Crystal; Space group; System; Theory; Remark; Result
KLi2F3; Immm; +0.8% biaxial strain parallel to (010); evGW0@PBEsol; -; calculated smallest direct gap 11.69 eV
LuIr2Al3; P6/mmm; -; MACE-MPA-0 (machine-learned potential); -; "isotropic shear modulus μ (Hill approximation) 63.87 GPa; E_VRH 165.8 GPa; stiffness matrix element C11 206.4 GPa; stiffness matrix element C12 93.22 GPa; stiffness matrix element C13 91.90 GPa; stiffness matrix element C33 276.6 GPa"
NiAs-type VS; -; -; PBEsol+DMFT; -; "largest lasting magnetic moment of any d shell in the paramagnetic regime 0.477 Bohr magnetons; largest instantaneous d-shell moment m_inst 1.968 Bohr magnetons; effective mass enhancement 1.525"
TaCu; Pmmn; -; PET-MAD-S 1.6 (machine-learned potential); "doubtful: it relaxed to a cell whose proportions differ from the given one's by over 8%; without LO-TO splitting"; highest optical phonon frequency at Γ 202 1/cm